DFT results

* YIrGa(001) (Pnma), 11.5 Å thick film: PBEsol N(E) within ~0.2 eV of E_F 0.653 states/eV per atom
* HfNb2Mo8 (C2/m), (001) surface, 20.6 Å film: r2SCAN workfunction 3.70 eV
* Ag6Zn6Sn (C2/m), neutral silver monovacancy (site 1 of 3), 26-atom cell, μ_i = μ_i(pure element): PBEsol energy of formation 0.77 eV
* HfCoSi (Pnma), gold atom occupying a cobalt lattice site, 1 out of 8: HSE06 substitution energy 0.44 eV
* Sc4PS2 (Cmcm): PBEsol N(E) within ~0.4 eV of E_F 0.588 states/eV per atom
* RuNbO4 (P-421m): r²SCAN+D3(BJ)-ATM ΔE_f -2.13 eV atom⁻¹
* Hf3SnO8 (P2), Zr substituting for Hf (site 1 of 3), 1 in 6: HSE06 calculated width of the largest electronic gap close to E_F 5.441 eV, calculated HOMO-LUMO gap 5.441 eV
* Pd6NiIn5 (Immm): PBEsol ΔE_f -0.44 eV atom⁻¹
* K3F2Br (Immm): HSE06 calculated E_g 5.84 eV
* Y5SiSe5 (P-1): HISS N(E) within ~0.4 eV of E_F 0.185 states/eV per atom
* CdHgZn3Te5(010) (Cm), 4.4 Å thick film: PBEsol ionisation energy 5.28 eV
* NbCrB8 (C2/m): r2SCAN N(E) within ~0.4 eV of E_F 0.222 states/eV per atom, polycrystalline shear modulus in the Voigt-Reuss-Hill approximation 217.9 GPa, VRH Young's modulus 511.5 GPa, mixing enthalpy with respect to Immm CrB4 and Immm NbB4 56.12 meV/atom, ν_VRH 0.174, longitudinal sound velocity v_l (polycrystalline) 10.91 km s⁻¹
* CoNi2Zn (P4/mmm): PBEsol (remark: without LO-TO splitting) maximum zone-center phonon frequency (no LO-TO splitting) 280 cm⁻¹
* spinel Mg2GeO4, phosphorus atom occupying a germanium lattice site, 1 out of 8: PBEsol (remark: doubtful) M_tot per cell 0.266 Bohr magnetons, maximum local spin moment 0.007 Bohr magnetons
* TiGe (Cmcm), (001) surface, 5.5 Å film: GAM (remark: doubtful: it includes the strain energy of another functional's geometry) E_surf 1.51 J m-2
* BaPt2CuGa4 (R-3m), (10-10) surface, 3.7 Å film: PBEsol E_surf 1.08 J m-2
* Mg3RhAg2(10-10) (P-3m1), 7.8 Å thick film: r²SCAN+D3(BJ)-ATM E_surf 1.47 J m-2
* Pt2NiCu3(001) (I41/amd), 22.0 Å thick film: HSE06 workfunction 5.31 eV
* GaAl3P2As2(11-20) (P3m1), 7.9 Å thick film: PET-MAD-S 1.6 (machine-learned potential) E_surf 0.78 J m-2
* Nb2CN (Cmc21), neutral niobium monovacancy, calculated in a cell of 32 atoms: r2SCAN average outward displacement of the defect's nearest neighbors 0.159 Å, maximum change in position of a host atom 0.206 Å
* Ti3CN2(100) (P4/nmm), 6.0 Å thick film: MACE-MPA-0 (machine-learned potential) E_surf 2.89 J m-2
* NaTlO2 (I41/amd), (101) surface, 12.8 Å film: SevenNet-l3i5+D3(BJ) (machine-learned potential) E_surf 0.78 J m-2
* LiBaAlF6(11-20) (P312), 7.7 Å thick film: HSE06 ionisation energy 9.15 eV
* HfNiSi (R-3m), zirconium atom occupying a hafnium lattice site (10-fold site), doped with 25% zirconium: HSE06 a 4.089 Å, average distance from the impurity site to the 10 nearest atoms 2.727 Å, ΔV_atom/V_atom 0.329 %